Calculations on Cd in Fm-3m with r²SCAN (remark: doubtful) yield a mean Fermi speed of 15.03 10⁵ m/s.
Calculations on alpha-magnesium (at 6 GPa) with r²SCAN yield a mean Fermi speed of 10.01 10⁵ m/s and a melting point of 1434 K. Experimentally, Mg (P63/mmc) at ambient pressure has a melting point of 922 K (approximate).
Calculations on CoMo in Pm-3m (on the lattice of WMo) with GGA-PBE (remark: doubtful) yield a mean Fermi speed of 3.544 10⁵ m/s.
With r²SCAN+D3(BJ), we obtain for Ag₂AuSn in P3m1 (+1% biaxial strain in the (0001) plane) a mean Fermi speed of 10.88 10⁵ m/s.
Calculations on EuCu in Pm-3m with r²SCAN yield a mean Fermi speed of 3.443 10⁵ m/s and a largest single-site spin moment (m_max) of 6.562 μB.
With GGA-PBEsol, we obtain for manganese telluride in P6₃/mmc (at 1 GPa) a mean Fermi speed of 3.211 10⁵ m/s and a largest single-site spin moment (m_max) of 3.658 μB. In the lab, MnTe (NiAs type, P63/mmc) at ambient pressure shows an ordered moment of 5 μB (for Mn).
With LDA, we obtain for RuPtPdNi in Pmmm (+4.5% shear strain between [001] and [010]) (remark: doubtful) a mean Fermi speed of 3.046 10⁵ m/s.
Calculations on L10 NiCu (+1.5% biaxial strain in the (100) plane) with GGA-PBE yield a mean Fermi speed of 2.716 10⁵ m/s and an E_strain of 3.822 meV atom⁻¹.
Calculations on PdAu₂Sn in P3m1 (at 8 GPa) with GGA-PBEsol (remark: doubtful) yield a mean Fermi speed of 7.409 10⁵ m/s.
With RPBE+SOC, we obtain for HfNbN₂ in P4/mmm (remark: doubtful) a mean Fermi speed of 8.371 10⁵ m/s.
Calculations on Au₃La in Fm-3m with WC yield a mean Fermi speed of 7.164 10⁵ m/s.
With AM05, we obtain for LiTl in Fd-3m (on the lattice of LiCd) (remark: doubtful) a mean Fermi speed of 7.917 10⁵ m/s.